Computed values

We ran PBEsol on AlGaO$_3$ [P2$_1$, No. 4] (+0.75% uniaxial strain parallel to [100]) and found that its strain energy E$_s$ is 0.156 meV/atom and its uniaxial stress (tension positive) is 0.672 GPa.
We ran MACE-MPA-0 (machine-learned potential) on Pb$_2$Si [Imm2, No. 44] (uniaxial [100] strain of +1.5%, laterally clamped) and found that its strain energy E$_s$ is 1.164 meV/atom and its uniaxial stress (tension positive) is 0.729 GPa.
When ordered W$_{0.5}$Mo$_{0.5}$Se$_2$ [Pmma, No. 51] (+2% biaxial strain parallel to (100)) is calculated with GFN1-xTB (tight binding), the strain energy E$_s$ is 8.300 meV/atom and the average in-plane stress (σ$_{xx}$ + σ$_{yy}$)/2 (tensile > 0) is 3.315 GPa.
We ran PET-MAD-S 1.6 (machine-learned potential) on Bi$_2$O$_3$ [Fdd2, No. 43] (+1% biaxial strain parallel to (010)) and found that its strain energy E$_s$ is 0.660 meV/atom and its average in-plane stress (σ$_{xx}$ + σ$_{yy}$)/2 (tensile > 0) is 0.624 GPa.